Calculated properties

DFT (PBE) run on Dion–Jacobson layered perovskite CsLaNb2O7 finished: magnetization M = 0.0 Bohr magnetons per atom
r2SCAN meta-GGA run on Mo3BC (Cmcm) finished: magnetization M = 0.0 Bohr magnetons per atom